compound, symmetry, system, method, remark, result, observed
two-atom system of uncharged Sr and Sb in free space, -, "lowest electronic state found, head-on collision, by centre-of-mass energy", scalar-relativistic r2SCAN, not checked against measurements, distance of closest approach (at 1000 eV) 0.696 Å; distance of closest approach (at 3000 eV) 0.4889 Å, -
product adduct of the vapor-phase abstraction step TiI₄ + SiCl₃ → TiI₃ + SiCl₃I, -, doublet, ωB97M-V//ωB97X-D3(BJ), not checked against measurements, enthalpy at 298 K relative to the separated reactants -149.1 kJ/mol, -
dissociation of adsorbed SiH₃I into adsorbed SiH₂I and H on the Co/Si-terminated CoSi(100) surface, -, -, r2SCAN+rVV10//rev-vdW-DF2, not checked against measurements; the slab's lower magnetic state isn't used, reaction energy (each species adsorbed separately) -0.35 eV, -
the reaction cyclo[CH(SiI3)CHCHCHCH]* → cyclo[CH(SiI2)CHCHCHCH]* + I* on Si-terminated IrSi(011) (axes b < a < c), -, -, harmonic transition-state theory on rev-vdW-DF2, this method missed its lab check on barriers, "log10 of the forward rate constant in s⁻¹ (200 °C) 7.0; log10 of the forward rate constant in s⁻¹ (300 °C) 8.1; log10 of the forward rate constant in s⁻¹ (400 °C) 8.9; log10 of the backward rate constant in s⁻¹ (300 °C, per site at unit coverages) -11.1; log10 of the reaction probability per collision from the gas (300 °C) 0.0", -
monoclinic Ga1 In1 O4 Zn1, "P2/m, monoclinic", "Li atom occupying a Zn lattice site paired with a N atom occupying an O lattice site, Ga and Zn ordered in rows, charge +3, spin 1/2, on the O site with 2 Ga and 2 Zn at a mean 1.99 Å, about C1 symmetry, nucleus: N with 2 O at 1.32 to 1.38 Å and 1 Li at 1.86 Å, part of the defect and with the most spin", HSE06, -, principal ¹⁴N hyperfine value (smallest in size) -0.17 MHz; principal ¹⁴N hyperfine value (middle in size) 1.48 MHz; principal ¹⁴N hyperfine value (largest in size) 119 MHz; core-polarization part of the isotropic ¹⁴N hyperfine coupling -38.4 MHz, -
the gas-phase dissociative electron attachment e⁻ + ZrH4 → ZrH3 + H⁻, -, -, r2SCAN-D4//ωB97X-D3(BJ), not checked against measurements, thermochemical threshold energy at 0 K 2.30 eV, -
hydroxyl-covered α-Al₂O₃(11̄02) with terminal OH at 4.1/nm² and bridge-bonded OH at 4.1/nm², -, "band of the bend of OH bonded to three Al (the lower in wavenumber of 2 such; 5 modes per cell), 1.2 nm² cell", PBEsol, not checked against measurements, "infrared intensity (per cell, field normal to the surface) 42 km/mol", -
gas-phase dissociative ionization e⁻ + HfCl(NMe2)3 → Hf(NMe2)3⁺ + Cl + 2 e⁻, -, -, PBE0-D3(BJ)//ωB97X-D3(BJ), not checked against measurements, thermochemical threshold energy at 0 K 10.84 eV, -
wurtzite ZnO with Li on 25% of the cation sites and Al on 25% of the cation sites, -, "stress-free, one quasi-random Zn24Li12Al12O48 cell, single domain", r2SCAN, the same calculation in r2SCAN+rVV10 missed its lab check, "piezoelectric constant d33 11.8 pm/V; piezoelectric constant d31 -5.5 pm/V; piezoelectric constant d15 -10.7 pm/V; piezoelectric constant d33,f of a clamped film (along c) 7.11 pm/V", -
wz-Al₀.₇₅Sc₀.₂₅N with a cation-site Ga concentration of 16.7%, -, "(0001) film at -1% biaxial strain, one quasi-random Al28Sc12Ga8N48 cell, single domain", LDA, the same calculation in r2SCAN+rVV10 missed its lab check, "piezoelectric constant d33,f of a clamped film (along its normal) 6.88 pm/V", -
"aqueous conversion of [NbOCl(OH)3(H2O)]⁻ (distorted octahedral, singlet) to [NbOCl(OH)3]⁻ (square pyramidal, singlet)", -, balanced by liquid water, r2SCAN-D4/SMD//B3LYP-D4 with no outer waters, not checked against measurements, standard Gibbs energy change at 25 °C 0.1 kJ/mol, -
one added water molecule (whole or as two hydroxyls) in amorphous In-Ga-Zn oxide (In:Ga:Zn = 2:1:3), -, "at a site beside a void where it rests at charge 0 as two hydroxyls, with O bonded to Zn at 2.08 Å, In at 2.20 Å, In at 2.30 Å, and O bonded to Zn at 2.00 Å, Zn at 2.01 Å, Zn at 2.31 Å, Fermi level at the conduction band minimum, against water vapour", DD-PBE0, "a learned potential made the glass; not checked against measurements, and a related check on crystals missed; without dispersion; one site in one model; includes a lasting rearrangement of the glass", formation energy (charge 0) -0.92 eV, -
adsorbate-free Ir(111), -, "Cl atom (bonded to Hf, and to Ir of the surface; one of 3 alike) of intact adsorbed HfCl4, coverage 0.98 per nm²", PBEsol ΔSCF on r2SCAN+rVV10 geometries, "its lab check passed, but had no case like this", "core-level Cl 2p3/2 binding energy (from the Fermi level, calibrated to one measured line) 198.42 eV", -
interstitial O in amorphous In-Ga-Zn oxide (In:Ga:Zn = 2:1:2), -, "charge -2, as an oxide ion, with O bonded to Zn at 2.06 Å, In at 2.09 Å, Ga at 2.11 Å, In at 2.26 Å", r2SCAN, a learned potential made the glass, "highest harmonic wavenumber of the defect's atoms, with the host held 529 cm-1; Bader charge of that O -1.30 e", -
cubic Cu (553), "Fm3̄m, cubic", "unreconstructed, vicinal to (111)", PBEsol, not checked against measurements, work function 4.70 eV, "Cu (Fm-3m): work function 4.7 eV (approximate value, photoelectric)"
a free-standing (0001) film of 2 cation layers cut from wurtzite (P63mc) ZnO, -, "2×2 cell, with 2 × (F⁻ added on the positive face and H⁺ added on the negative face) per 36 Å² cell", r2SCAN+rVV10, the same calculation in HSE06 missed its lab check; sensitive to the arrangement of H; the k-mesh can miss a band edge, "ionisation energy (from the bulk band edge, polarization's positive face) 6.83 eV; ionisation energy (from the bulk band edge, polarization's negative face) 5.18 eV", -
amorphous Si₃N₄ with surface densities of 4.3 NH₂ and 4.3 NH per nm², -, "bis(2,4-dimethylpentadienyl)ruthenium adsorbed on a full inhibitor layer of acetic acid (bound by AcOH + NH2* → C2H3O2* + NH3; 4.3 per nm²), 1.16 nm² cell", transition-state theory on HSE06-D3(BJ)//r2SCAN+rVV10, not checked against measurements; one patch of a glass that a learned potential made; the slab has a lower form; with estimated vibrations, Arrhenius activation energy of molecular desorption (250 °C) 0.66 eV; log10 of the rate constant of molecular desorption in s⁻¹ (150 °C) 11.1; log10 of the rate constant of molecular desorption in s⁻¹ (250 °C) 12.6, -
tetragonal (P42/nmc) ZrO2 with Sb on 6.25% of the cation sites and compensating vacancies on 1.56% of the O sites, -, "stress-free, one quasi-random Zr30Sb2O63 cell", r2SCAN+rVV10, -, volume per cation site 34.02 Å³, -
an isolated pair of neutral Cr and Pt atoms, -, "lowest electronic state found, relative to the separate atoms", scalar-relativistic CCSD(T), "not checked against measurements; lacks spin-orbit coupling, which matters here", interaction energy (1.6 Å apart) 5.062 eV, -
(110) surface of molybdenum with one adatom, -, "reaction Mo* + 4 CO(g) → Mo(CO)4(g) at the added Mo atom (originally bonded to 4 Mo), 1.75 nm² cell", r2SCAN+rVV10, not checked against measurements, overall reaction energy per atom removed -2.54 eV, -
peroxide state of self-trapped holes (charge +2) in amorphous Ga-Zn oxide with cation ratio Ga:Zn = 2:1, -, "on atoms within a few Å of an O site at the top of the valence band, originally bonded to Ga at 1.86 Å, Zn at 1.88 Å, Zn at 2.00 Å", HISS, "a learned potential made the glass; not checked against measurements, and a related check on crystals missed; a single hole may be bound too weakly; one site in one model; includes a lasting rearrangement of the glass; a lower form of another sort isn't counted", effective correlation energy U -0.28 eV, -
near-interface oxygen vacancy in a-HfO₂/a-InGaZn₄O₇, -, "6.7 Å into the amorphous InGaZn4O7 from interface 1, at a site bonded to 2 Ga + 1 Zn", TASK, one site in one model; one charge is only metastable; not converged with the cell's size; a lower structure may be missing; the same calculation in HSE06 missed its lab check, transition level above valence band of amorphous InGaZn4O7 (+2/+1) 3.70 eV, -
the reaction Ta((CH3)3CN)(N(CH3)2)3(g) → Ta(s) + CH3C(CH2)CH3(g) + 3 CH3NCH2(g) + 2 H2(g) + 1/2 N2(g), -, -, RPBE//rev-vdW-DF2, "this method missed its lab check, putting depositions too far uphill", electronic reaction energy 4.52 eV; reaction free energy with each gas at 1 bar (200 °C) -0.14 eV; reaction free energy with each gas at 1 bar (300 °C) -0.96 eV; reaction free energy with each gas at 1 bar (400 °C) -1.78 eV, -
SiH₃Br(ads) → SiH₃(ads) + Br(ads) on the W(110) surface, -, -, rev-vdW-DF2, this method missed its lab check; it probably has a faster way to split; the saddle is mainly another motion than the bond's breaking; further bonds break past the saddle, activation barrier from the adsorbed reactant 0.06 eV; energy of the transition state relative to the gas-phase reactant -2.72 eV, -
"gallium zinc oxide (amorphous, 1 Ga per 2 Zn)", -, "O atom (bonded to 1 Ga and 3 Zn; to 1 Ga and 2 Zn without the defect; 2.78 Å from the defect) at an O vacancy holding two H (charge 0; as two H on metals; the missing O was bonded to 2 Ga and 1 Zn; nearest metals Ga at 1.8 Å, Zn at 2.0 Å, Zn at 2.5 Å, Zn at 2.6 Å and Zn at 3.5 Å)", HSE06 on r2SCAN geometries, such values missed their lab check; a learned potential made the glass; includes a lasting rearrangement of the glass, quadrupole coupling C_Q of ¹⁷O 2.75 MHz, -
pristine MgO(100), -, "etch step *OH + *OH → *O + H2O(g) (H2O forming from OH and a neighbouring OH; once the site has reacted with 2 HF), 1.41 nm² cell", RPBE//r2SCAN+rVV10, not checked against measurements; a better way to the gas may need less, desorption energy of the gaseous product 0.98 eV, -
diamond cubic Si, "Fd3̄m, cubic", "substitutional Al paired with the Fe interstitial, charge 0, spin 3/2, about Cs symmetry, nucleus: Fe with 9 Si at 2.45 to 2.80 Å and 1 Al at 2.46 Å, part of the defect and with the most spin", HSE06, -, net spin on the atom (in its Voronoi cell) 2.771 electrons; net s spin on the atom (in its PAW sphere) 0.016 electrons; net p spin on the atom (in its PAW sphere) 0.015 electrons; net d spin on the atom (in its PAW sphere) 2.710 electrons, -
CH₃NH₂* → CH₂NH₂* + H* on the Si-terminated NbSi₂(101̄2) surface, -, -, harmonic transition-state theory on r2SCAN+rVV10//rev-vdW-DF2, the same calculation in rev-vdW-DF2 missed its lab check on barriers; the surface itself rearranges, log10 of the forward rate constant in s⁻¹ (200 °C) -2.0; log10 of the forward rate constant in s⁻¹ (300 °C) 0.5; log10 of the forward rate constant in s⁻¹ (400 °C) 2.2, -
transition state of the gas-phase oxidative addition Rh(EtCp) + NH3 → RhH(EtCp)(NH2), -, singlet path, ωB97X-D3(BJ), -, magnitude of the imaginary frequency 1165 cm-1; total Hirshfeld charge on the first reactant's atoms 0.09 e, -
cubic Al, "Fm3̄m, cubic", "(111) cleavage through a layer of substitutional Ca on Al sites, 3.63 Ca per nm² or 1 per 4 primitive cells of the plane, neutral cell, cut between atomic planes 2.30 Å apart, with Ca on the relaxed surface after cleaving", r2SCAN, -, Bader charge of Ca 1.27 e; shortest Ca-Al distance 3.076 Å; height of Ca above the outermost host atom 1.23 Å, -
short-circuited thin-film capacitor of (001)-oriented P4mm PbTiO₃ contacted by the RuO₂ planes of two SrRuO₃(001) electrodes, -, "17 cation planes thick, ending in PbO, cubic perovskite SrRuO3 strained to fit the film, abrupt single-domain model", LDA on r2SCAN+rVV10 geometries, "not checked against measurements; a band edge is near the Fermi level in r2SCAN+rVV10, so carriers may spill into the film", out-of-plane electric field in the film (negative if it opposes the polarization) -3.6 MV/cm, -
amorphous SiO₂ with 4.1 OH/nm², -, "reaction CH3O3S* + H2O → MeSO3H + OH* at a full inhibitor layer of methanesulfonic acid (bound by MeSO3H + OH* → CH3SO3* + H2O; 3.4 per nm²), 1.45 nm² cell", HSE06-D3(BJ)//r2SCAN+rVV10, r2SCAN+rVV10 missed its lab check on layers' densities and losses; one patch of a glass that a learned potential made; the slab has a lower form, "activation barrier (from the adsorbed state) 1.05 eV; transition-state energy (relative to the separated reactants) 0.47 eV; reaction energy (from the separated reactants to the adsorbed products) -0.18 eV; reaction energy (from the separated reactants to the separated products) 0.57 eV; reaction energy (from the separated reactants to the separated products, with the surface annealed) 0.30 eV; desorption energy of the gaseous product 0.74 eV", -